{"compound": "Ag1 In1 Mg2 Se4", "space_group": "I-42m", "method": "MS-B86bl", "remark": "doubtful: it includes the strain energy of another functional's geometry", "enthalpy of formation [eV atom⁻¹]": -0.82}
{"compound": "Ge2 Si1", "space_group": "I4_1/amd", "system": "neutral Si-site vacancy (V_Si), Ge-rich environment, 30 atoms per supercell", "method": "PBEsol", "defect formation energy [eV]": 2.64}
{"compound": "Bi2SSe2", "space_group": "Pnma", "system": "(010) surface, 8.1 Å film", "method": "vdW-DF2", "VBM depth below vacuum [eV]": 5.90}
{"compound": "FeRhAl2", "space_group": "P4/mmm", "method": "PBEsol", "longitudinal wave speed cL in a polycrystal [km/s]": 7.093, "polycrystalline shear wave velocity [km/s]": 4.067, "ΘD (elastic) [K]": 583.1}
{"compound": "Ag1 Ti2", "space_group": "I4/mmm", "system": "Fe-on-Ti substitution (Fe_Ti), on 1 of 18 sublattice sites", "method": "r2SCAN", "lattice constant a [Å]": 2.902, "cell length c [Å]": 12.05, "avg. dopant–NN distance (12 neighbors) [Å]": 2.846, "per-atom volume change ΔV/V0 [%]": -0.972}
{"compound": "Ag1 Cu2 Ni1", "space_group": "R3m", "method": "r2SCAN", "electronic DOS in a window of about ±0.2 eV centered on the Fermi energy [states/eV per atom]": 0.521}
{"compound": "As2 Se5", "space_group": "Fdd2", "method": "PBEsol", "remark": "doubtful", "cell length c [Å]": 5.896}
{"compound": "IrCoPbO6", "space_group": "P312", "system": "neutral O vacancy, 27-atom cell", "method": "r2SCAN", "mean outward NN displacement Δr around the defect [Å]": 0.102, "largest displacement of a host atom [Å]": 0.335}
{"compound": "C2 Hf2 N1 Ta1 (11-20)", "space_group": "P3m1", "system": "t_film = 6.4 Å", "method": "PBEsol", "surface formation energy [J/m2]": 3.44}
{"compound": "2H-NbS2", "space_group": "P6_3/mmc", "system": "F-on-S substitution (F_S), on 1 of 16 sublattice sites", "method": "r²SCAN+rVV10", "remark": "doubtful: the cells may differ in a second way, such as a distortion that only some of them made, so their differences needn't come from the stated change", "electronic DOS in a window of about ±0.4 eV centered on the Fermi energy [states/eV per atom]": 0.576}
{"compound": "Br1 Cs5 H4 (110)", "space_group": "C2/m", "system": "t_film = 13.0 Å", "method": "HSEsol", "calculated Eg^dir [eV]": 2.947}
{"compound": "Bi1 La1 O4 (001)", "space_group": "C2/c", "system": "t_film = 8.3 Å", "method": "HSE06", "VBM depth below vacuum [eV]": 6.75}